Crystal, Symmetry, Case, Theory, Remark, Total energy with respect to the P2/m configuration with 46% unlike-atom pairs [meV/atom]
Tl2YBiS4, Imma, -, r²SCAN, doubtful: it includes the strain energy of another functional's geometry, 145.7
Sc4PAsBi2, Cmmm, P2/m order with 62% unlike pairs, r²SCAN, -, 106.9
K2SnHfSe4, P-1, -, BEEF-vdW, doubtful: it includes the strain energy of another functional's geometry, 132.1